Computed values

Q: What does r2SCAN + T-matrix and Boltzmann transport give for Au on Ga's site in β-Ga2O3 (space group C2/m) (octahedral Ga site, neutral, 1e20 defects/cm³) (remark: this method missed its lab check)?
A: The average phonon-defect scattering rate at 1.5 THz due to force-constant changes only is 1.0 ns⁻¹, the average phonon-defect scattering rate at 2 THz due to force-constant changes only is 4.0 ns⁻¹, the average phonon-defect scattering rate at 3 THz due to force-constant changes only is 23 ns⁻¹, the average phonon-defect scattering rate at 4 THz due to force-constant changes only is 55 ns⁻¹ and the average phonon-defect scattering rate at 6 THz due to force-constant changes only is 66 ns⁻¹.

Q: What does HSE06 (partly with r2SCAN force constants) + T-matrix and Boltzmann transport give for a tantalum-for-carbon substitution (Ta(C)) in 4H-carborundum (4H structure, tantalum shifted off the quasicubic carbon site to an interstitial-like position next to the vacancy, 1×10²⁰ defects per cm³ in the +3 charge state, ignoring scattering by free carriers) (remark: the same calculation in r2SCAN missed its lab check on dopants that give free carriers; the defect's scattering is probably a little low; from a small supercell, whose images affect the defect strongly)?
A: The average phonon-defect scattering rate at 2 THz due to force-constant changes only is 0.50 ns⁻¹, the average phonon-defect scattering rate at 3 THz due to force-constant changes only is 3.1 ns⁻¹, the average phonon-defect scattering rate at 4 THz due to force-constant changes only is 14 ns⁻¹, the average phonon-defect scattering rate at 6 THz due to force-constant changes only is 300 ns⁻¹, the average phonon-defect scattering rate at 8 THz due to force-constant changes only is 200 ns⁻¹ and the average phonon-defect scattering rate at 12 THz due to force-constant changes only is 230 ns⁻¹.

Q: What does r2SCAN + T-matrix and Boltzmann transport give for a chromium-for-zinc substitution (Cr(Zn)) in wurtzite zinc(II) oxide (space group P6_3mc) (defect conc. 1E20/cm3, q = +2, 2 unpaired e⁻, excl. free-carrier scattering) (remark: this method missed its lab check on dopants that give free carriers; the defect's scattering is probably a little low; leaves out scattering by the defect's spin or reorientation; the longest shear waves are probably too slow)?
A: The average phonon-defect scattering rate at 0.5 THz due to force-constant changes only is 0.024 ns⁻¹ and the average phonon-defect scattering rate at 1 THz due to force-constant changes only is 0.29 ns⁻¹.

Task: estimate the HSE06 (partly with r2SCAN force constants) + T-matrix and Boltzmann transport result for a lithium-for-indium substitution (Li(In)) in bixbyite indium sesquioxide (space group Ia-3) (In site of C2 symmetry, charge state +1, 1 unpaired electrons, carrier scattering excluded, 1×10^20 cm^-3 defects) (remark: the same calculation in r2SCAN missed its lab check on dopants that give free carriers; the defect's scattering is probably a little low; leaves out scattering by the defect's spin or reorientation; rough, as an atom is too loosely held to be harmonic).
Answer: average phonon-defect scattering rate at 0.5 THz due to force-constant changes only 0.11 ns⁻¹, average phonon-defect scattering rate at 1 THz due to force-constant changes only 2.2 ns⁻¹, average phonon-defect scattering rate at 1.5 THz due to force-constant changes only 53 ns⁻¹, average phonon-defect scattering rate at 2 THz due to force-constant changes only 75 ns⁻¹, average phonon-defect scattering rate at 3 THz due to force-constant changes only 130 ns⁻¹ and average phonon-defect scattering rate at 4 THz due to force-constant changes only 130 ns⁻¹

Q: What does HSE06 (partly with r2SCAN force constants) + T-matrix and Boltzmann transport give for the cobalt interstitial (Co(i)) in wurtzite aluminium nitride (space group P6_3mc) (defect conc. 1E20/cm3, q = +1, 2 unpaired e⁻, excl. free-carrier scattering) (remark: the same calculation in r2SCAN missed its lab check on dopants that give free carriers; the defect's scattering is probably a little low; leaves out scattering by the defect's spin or reorientation)?
A: The average phonon-defect scattering rate at 2 THz due to force-constant changes only is 0.067 ns⁻¹, the average phonon-defect scattering rate at 3 THz due to force-constant changes only is 0.40 ns⁻¹, the average phonon-defect scattering rate at 4 THz due to force-constant changes only is 1.5 ns⁻¹, the average phonon-defect scattering rate at 6 THz due to force-constant changes only is 17 ns⁻¹, the average phonon-defect scattering rate at 8 THz due to force-constant changes only is 83 ns⁻¹ and the average phonon-defect scattering rate at 12 THz due to force-constant changes only is 110 ns⁻¹.

Q: What does r2SCAN + T-matrix and Boltzmann transport give for the aluminum interstitial (Al(i)) in wurtzite gallium(III) nitride (space group P6_3mc) (defects of charge +1 at 1 × 10²⁰ cm⁻³, no scattering by free electrons or holes) (remark: this method missed its lab check on dopants that give free carriers; the defect's scattering is probably a little low)?
A: The average phonon-defect scattering rate at 1 THz due to force-constant changes only is 0.28 ns⁻¹, the average phonon-defect scattering rate at 1.5 THz due to force-constant changes only is 5.8 ns⁻¹, the average phonon-defect scattering rate at 2 THz due to force-constant changes only is 230 ns⁻¹, the average phonon-defect scattering rate at 3 THz due to force-constant changes only is 18 ns⁻¹, the average phonon-defect scattering rate at 4 THz due to force-constant changes only is 66 ns⁻¹ and the average phonon-defect scattering rate at 6 THz due to force-constant changes only is 98 ns⁻¹.

Q: What does r2SCAN + T-matrix and Boltzmann transport give for tungsten at a substitutional site (W(C)) in carbon (space group Fd-3m) (defect charge -1, spin moment 1 μ_B, 1×10²⁰ defects per cm³, phonon-electron scattering not included) (remark: this method missed its lab check on dopants that give free carriers; leaves out scattering by the defect's spin or reorientation; rough, as its electronic state depends on the k-points; the force constants are rough)?
A: The average phonon-defect scattering rate at 4 THz due to force-constant changes only is 0.95 ns⁻¹, the average phonon-defect scattering rate at 6 THz due to force-constant changes only is 5.2 ns⁻¹, the average phonon-defect scattering rate at 8 THz due to force-constant changes only is 19 ns⁻¹, the average phonon-defect scattering rate at 12 THz due to force-constant changes only is 240 ns⁻¹, the average phonon-defect scattering rate at 16 THz due to force-constant changes only is 220 ns⁻¹ and the average phonon-defect scattering rate at 24 THz due to force-constant changes only is 120 ns⁻¹.